crystal, space group, case, method, relative change in shear-plane spacing at 1.4% shear strain [%], relative change in shear-plane spacing at 3.5% shear strain [%], relative change in shear-plane spacing at 7% shear strain [%], relative change in shear-plane spacing at 10.5% shear strain [%], relative change in shear-plane spacing at 14% shear strain [%], relative change in shear-plane spacing at 17.5% shear strain [%]
TiSi₂ (titanium silicide), No. 70, "C54 phase, b < a < c, (001)[100] shear, all other stress components relaxed", r2SCAN meta-GGA, 0.0, 0.0, 0.0, 0.1, 0.4, 0.9